Calculated properties

- tetragonal Al₄Co₃Mn [P4/mmm], (110) slab, 4.0 Å slab: WC (remark: doubtful) spin polarisation near the Fermi level -40.51 %
- tetragonal Co₄CuHf₈Rh₃ [I4/mmm]: GGA-PBEsol spin polarisation near the Fermi level -2.48 %, largest spin moment on one atom 0.498 μB, energy of mixing from Hf2CoRh and Hf2CoCu in the P4/mmm structure 0.746 meV/atom
- trigonal Fe₂GaO₉Sr₃ [P3̄m1]: r²SCAN (remark: doubtful) spin polarisation near the Fermi level 58.94 %
- RhNi3 [Pm-3m], (111) surface, 8.2 Å film: LDA spin polarisation near the Fermi level -41.22 %, largest spin moment on one atom 0.666 μB
- rhombohedral Al₅Mn₂ [R3̄m], neutral Al vacancy defect (VAl) (11-fold site), 28-atom supercell: r²SCAN (remark: doubtful) spin polarisation near the Fermi level -45.27 %, net spin moment of the cell 15.55 μB, largest spin moment on one atom 2.614 μB
- tetragonal Fe₂MoPt₃ [P4/mmm], (110) slab, 3.8 Å slab: r²SCAN spin polarisation near the Fermi level -61.18 %, largest spin moment on one atom 3.410 μB
- orthorhombic Al₈FeRh₂ [Immm], (001) slab, 10.7 Å slab: r2SCAN+rVV10 (remark: not the ground state) spin polarisation near the Fermi level -3.58 %, largest spin moment on one atom 1.714 μB
- LaNiO3 [R-3c], Al substituting for Ni, 1 in 8: r²SCAN spin polarisation near the Fermi level 93.48 %, net spin moment of the cell 7 μB, largest spin moment on one atom 1.197 μB
- cubic F₆FeZr [Fm3̄m], neutral Fe vacancy defect (VFe), 32-atom supercell: r²SCAN spin polarisation near the Fermi level -100 %, net spin moment of the cell 14 μB, largest spin moment on one atom 4.036 μB
- ZrNb4Mn5 [P4/mmm], (110) surface, 4.3 Å film: HSE spin polarisation near the Fermi level -10.97 %, largest spin moment on one atom 3.406 μB
- tetragonal Hg₅Mn₂ [P4/mbm], (100) slab, 4.9 Å slab: HSE (remark: doubtful) spin polarisation near the Fermi level -27.97 %
- CuNi2GeO6 [R3], neutral Ni vacancy (site 1 of 2), 40-atom cell: AM05 (remark: doubtful: the cells may be in different spin or electronic states, so their differences needn't come from the stated change) spin polarisation near the Fermi level -18.00 %, net spin moment of the cell 5.723 μB
- rhombohedral AlO₆ScV₂ [R3], substitutional Ge on the Al site (Ge(Al)), site fraction 1/4: r²SCAN spin polarisation near the Fermi level 100 %, net spin moment of the cell 17 μB, largest spin moment on one atom 1.794 μB
- cubic Ca₆O₈V [Fm3̄m]: r²SCAN spin polarisation near the Fermi level 100 %, largest spin moment on one atom 1.011 μB
- Sc4Rh2CoPd [R-3m], neutral Co-on-Pd antisite, 32-atom cell: HISS spin polarisation near the Fermi level 47.46 %, largest spin moment on one atom 1.733 μB
- monoclinic EuIn₄ [C2/m], (110) slab, 8.8 Å slab: GGA-PBEsol spin polarisation near the Fermi level 38.99 %, largest spin moment on one atom 6.929 μB
- tetragonal CaFeRuSi₂ [I4̄m2], neutral Ru vacancy defect (VRu), 25-atom supercell: LDA spin polarisation near the Fermi level -15.64 %, net spin moment of the cell 2.017 μB, largest spin moment on one atom 0.987 μB
- tetragonal CrKNa₂O₄ [I4̄2m]: r²SCAN spin polarisation near the Fermi level 100 %, largest spin moment on one atom 0.817 μB
- Fe5Pt2PdNi2 [P4/mmm], (110) surface, 5.6 Å film: HSE (remark: doubtful) spin polarisation near the Fermi level -31.59 %
- MgNi2O4 [Cmcm], neutral Ni vacancy, 42-atom cell: r²SCAN (remark: doubtful: the average over energy may be far from the value at the Fermi level itself, and can even change the other way) spin polarisation near the Fermi level 60.55 %
- SrCu2O3 [Cmmm], Ti substituting for Sr, 1 in 6: r²SCAN spin polarisation near the Fermi level -37.69 %, largest spin moment on one atom 0.576 μB
- cubic Ni₇Pd [Fm3̄m], substitutional Au on the Pd site (AuPd), site fraction 1/4: r²SCAN (remark: doubtful: the average over energy may be far from the value at the Fermi level itself, and can even change the other way) spin polarisation near the Fermi level -74.38 %
- trigonal Bi₂CuY₆ [P31m], neutral Bi interstitial (Biᵢ), 27-atom supercell: r²SCAN spin polarisation near the Fermi level -9.41 %
- tetragonal Ni₂PdSc [P4/mmm]: r²SCAN (remark: doubtful: the average over energy may be far from the value at the Fermi level itself, and can even change the other way) spin polarisation near the Fermi level -58.91 %